Crystal & Symmetry & Theory & ΔH$_{f}$ [eV/atom] \\
\hline
ellisite (Tl3AsS3) & R3m & DFT (r2SCAN) & -0.40 \\
cubic NaScS$_{2}$ & #227 & DFT (r2SCAN) & -2.00 \\
tetragonal SrLaVO$_{4}$ & #107 & DFT (PBEsol) & -2.98 \\
monoclinic K$_{3}$AcBr$_{6}$ & #12 & r2SCAN0 & -2.19 \\
trigonal PbPt$_{3}$Se$_{5}$ & #157 & DFT (r2SCAN) & -0.42 \\
orthorhombic SrNiSi$_{2}$ & #63 & DFT (PBE) & -0.51 \\
orthorhombic MoI$_{2}$Cl & #38 & r2SCAN+rVV10 & -0.66 \\
monoclinic K$_{3}$FeCl$_{5}$ & #15 & r2SCAN+U+rVV10 & -1.86 \\